Compound	Space group	Case	Theory	Remark	Result
Si(100)-(2×1), with one H on each dimer atom, after adsorbing 5.1 HCl per nm²	-	removal of one surface atom as SiCl4(g), 1.18 nm² cell	RPBE//r²SCAN+rVV10	not checked against measurements; a rebuilt layer, which a real surface needn't reach; an upper bound	removal energy at the easiest site found, with any ligands taken from the surface 1.36 eV
quartz (silicon(IV) oxide)	P3221, #154	defect pair of a missing Si atom and C at the Si position, charge 0, C1 symmetry, local vibrational mode: the 5th highest of 5, in a phonon gap	DFT-r2SCAN	may depend on the cell's size and k-points; may lie within the host's longitudinal optical band	fraction of the mode's kinetic energy on one O atom 1.39 Å from the defect C atom 0.17; kinetic energy distribution (KED) fraction for one oxygen atom in the vicinity of the defect 0.15; fraction of the mode's kinetic energy on one O atom 1.38 Å from the defect C atom 0.14; kinetic energy distribution (KED) fraction for the C atom in the defect 0.13; largest single-atom fractional contribution to the kinetic energy of the mode among 3 nearby silicon atoms 0.10; normalized kinetic energy distribution (KED) weight of the Si atom contributing 2nd most to the mode out of 3 nearby 0.08
freestanding ZrO2 membrane with (111) faces and 2 cation layers, derived from the polar oIII polymorph (Pca2_1)	-	polar axis c, in-plane lattice relaxed, with areas as cut, bare, faces named by its polarization as cut	HSE06 on r²SCAN+rVV10 geometries	not checked against measurements	total energy of the corresponding bulk phase relative to the bulk m-phase (P21/c) 62.7 meV per cation
a-In–Ga–Zn–O with cation ratio In:Ga:Zn = 1:4:1	-	O vacancy (charge +1; the missing O was bonded to 1 Ga and 2 Zn; nearest metals Ga at 1.8 Å, Zn at 2.0 Å, Zn at 2.3 Å, Ga at 3.2 Å and Ga at 3.5 Å)	DFT-r2SCAN	not checked against measurements; a learned potential made the glass; this form is never the stable one in HSE06	rms width of the whole ESR spectrum from In, Ga and H hyperfine coupling 80.5 mT; rms width of the whole ESR spectrum from In, Ga and H hyperfine coupling with the dominant nucleus omitted 21.2 mT; participation ratio (PR) of the spin density as a fraction of a roughly 170-atom cell 0.037